First-principles data

DFT (PBEsol) predicts that the anatase hafnia(110) surface (5.6 Å film) has a surface energy of 1.7 J/m2.
In the lab, ScP (Fm-3m) shows a band gap of 1.1 eV (p to d gap). rSCAN gives NaCl-type scandium phosphide a calculated band gap of 0.0 eV.
GLLB-SC gives GeSn2N4 [Pm, #6] a calculated band gap of 1.7 eV.
DFT (PBEsol) gives the MoRu(11-20) surface [P-6m2, #187] (9.6 Å film) a mean distance to the nearest neighbour of 2.584 Å, a distance between the film's outermost nuclei of 7.972 Å and a shortest distance between two atoms of 2.533 Å.